cubic K2TeBrF6 [Fm-3m] by WC -> density of electronic states g(E) within roughly 0.2 eV on either side of the Fermi level 0.382 states/eV per atom
ZrSnS2Se2 [Cm] by PBE+D3(BJ) -> density of electronic states g(E) within roughly 0.2 eV on either side of the Fermi level 0.183 states/eV per atom
monoclinic Ga4N3As [Cm] by DFT-PBE -> density of electronic states g(E) within roughly 0.2 eV on either side of the Fermi level 0.084 states/eV per atom
cubic CoMo2 [Fm-3m], pressure: 4.5 GPa by DFT-PBE -> density of electronic states g(E) within roughly 0.2 eV on either side of the Fermi level 1.234 states/eV per atom
VTaC2 [I41/amd], +2% uniaxial strain along [100] by AM05 -> density of electronic states g(E) within roughly 0.2 eV on either side of the Fermi level 0.502 states/eV per atom
Co3Ni2Ge2Si3 [Cmmm] by r²SCAN+rVV10 -> density of electronic states g(E) within roughly 0.2 eV on either side of the Fermi level 0.326 states/eV per atom, spin polarization near EF 6.70 %, maximum site-projected spin moment 0.862 Bohr magnetons
orthorhombic ordered Ta0.5Nb0.5As0.5P0.5 [Pmm2], uniaxial strain ε = +1.6% along [010] by DFT-PBE -> density of electronic states g(E) within roughly 0.2 eV on either side of the Fermi level 0.149 states/eV per atom
tetragonal Pb2Hg [I4/mcm] by optB86b-vdW -> density of electronic states g(E) within roughly 0.2 eV on either side of the Fermi level 0.481 states/eV per atom
YGe [Cmcm], on the lattice of ScGe by DFT-PBE -> density of electronic states g(E) within roughly 0.2 eV on either side of the Fermi level 0.480 states/eV per atom
InBi [F-43m] by DFT-PBE (remark: doubtful) -> density of electronic states g(E) within roughly 0.2 eV on either side of the Fermi level 0.115 states/eV per atom
monoclinic Cu3AgPt2 [Pm] by DFT (LDA) -> density of electronic states g(E) within roughly 0.2 eV on either side of the Fermi level 0.357 states/eV per atom
hexagonal Cu2La [P6/mmm], pressure: 2 GPa by WC -> density of electronic states g(E) within roughly 0.2 eV on either side of the Fermi level 0.609 states/eV per atom, average band velocity magnitude at EF 5.325 10⁵ m/s
hexagonal AlSn3 [P-6m2] by revPBE (remark: doubtful) -> density of electronic states g(E) within roughly 0.2 eV on either side of the Fermi level 0.524 states/eV per atom, average band velocity magnitude at EF 10.63 10⁵ m/s
Co2PdNi2 [R-3m], +2% biaxial strain in the (0001) plane by DFT-PBE -> density of electronic states g(E) within roughly 0.2 eV on either side of the Fermi level 1.283 states/eV per atom, spin polarization near EF -75.62 %, maximum site-projected spin moment 1.809 Bohr magnetons
rhombohedral Ti2BiLaO6 [R32] by RPBE -> density of electronic states g(E) within roughly 0.2 eV on either side of the Fermi level 0.500 states/eV per atom
TaWCo6 [P-6m2], -0.75% biaxial strain in the (11-20) plane by DFT-PBEsol -> density of electronic states g(E) within roughly 0.2 eV on either side of the Fermi level 0.935 states/eV per atom, strain energy 2.209 meV per atom, half-trace of the in-plane stress tensor (compression negative) -4.252 GPa